First-principles data

Crystal; Method; Remark; Result; measured
tetragonal Ca2ZnN2 (001) grown on chalcopyrite magnesium germanium phosphide (001); r2SCAN+rVV10 with HSE06 band edges; -; "VBO (Ca2ZnN2 − MgGeP2) -0.25 eV; CBO (Ca2ZnN2 − MgGeP2) -0.73 eV"; -
R-3m Tl2O(0001) on P-3m1 HfS2(0001); r2SCAN+rVV10 with HSE06 band edges; -; "VBO (Tl2O − HfS2) 1.19 eV; CBO (Tl2O − HfS2) 0.30 eV"; -
I41/a SrWO4(101) on P-6m2 InSe(0001); r2SCAN+rVV10 with HSE06 band edges; -; "VBO (SrWO4 − InSe) -1.20 eV; CBO (SrWO4 − InSe) 3.64 eV"; -
cubic cadmium sulfide (110) grown on chalcopyrite copper aluminum ditelluride (110); r2SCAN+rVV10 with dielectric-dependent hybrid r2SCAN band edges; -; VBO (CdS − CuAlTe2) -1.73 eV; -
F-43m GaP(110) on F-43m AlP(110); r2SCAN+rVV10; -; VBO (GaP − AlP) 0.59 eV; the interface of AlP with GaP (zincblende): valence band offset 0.55 eV (GaP's edge is the higher)
R-3m SrCN2(01-12) on Pm-3m SrTiO3(110); r2SCAN+rVV10 with HSE06 band edges; -; "VBO (SrCN2 − SrTiO3) 0.49 eV; CBO (SrCN2 − SrTiO3) 1.56 eV"; -
P2/c YTaO4(010) on Fm-3m CaF2(111); r2SCAN+rVV10 with HSE06 band edges; -; "VBO (YTaO4 − CaF2) 1.81 eV; CBO (YTaO4 − CaF2) -2.05 eV"; -
PbFCl-type lanthanum fluorosulfide (001) grown on orthorhombic antimony trisulfide (100); r2SCAN+rVV10 with HSE06 band edges; -; "VBO (LaSF − Sb2S3) -0.98 eV; CBO (LaSF − Sb2S3) -0.41 eV"; -
tetragonal AlInAs2 (001) [zincblende (100)] grown on cubic copper(I) bromide (100), fit 2; hybrid DFT (HSE06); not checked against measurements; "VBO (AlInAs2 − CuBr) -0.10 eV; CBO (AlInAs2 − CuBr) -0.87 eV"; -
β-SiB3 (110) grown on rhombohedral LaCuO2 (01-12); r2SCAN+rVV10 with HSE06 band edges; -; "VBO (SiB3 − LaCuO2) 1.41 eV; CBO (SiB3 − LaCuO2) -0.22 eV"; -
tetragonal lead titanate (210) grown on tin selenide (010) [Cmcm]; r2SCAN+rVV10 with HSE06 band edges; -; "VBO (PbTiO3 − SnSe) -2.05 eV; CBO (PbTiO3 − SnSe) 0.32 eV"; -
cubic scandium oxide (100) grown on wolframite-type indium niobate (010); r2SCAN+rVV10 with HSE06 band edges; -; "VBO (Sc2O3 − InNbO4) 0.09 eV; CBO (Sc2O3 − InNbO4) 0.90 eV"; -